{"formula": "Cu2Ge", "sg": "#62", "xc": "phonons alone in r2SCAN, at 300 K", "electronic mean free path ℓ at T = 300 K calculated with r²SCAN [nm]": 7.3}
{"formula": "Li2NiGa", "sg": "#216", "xc": "phonons alone in r2SCAN, at 300 K", "electronic mean free path ℓ at T = 300 K calculated with r²SCAN [nm]": 9.9}
{"formula": "LuHf5Si4", "sg": "#38", "xc": "phonons alone in r2SCAN, at 300 K", "electronic mean free path ℓ at T = 300 K calculated with r²SCAN [nm]": 3.6}
{"formula": "TaMoN", "sg": "#129", "xc": "phonons alone in r2SCAN, at 300 K", "electronic mean free path ℓ at T = 300 K calculated with r²SCAN [nm]": 15.5}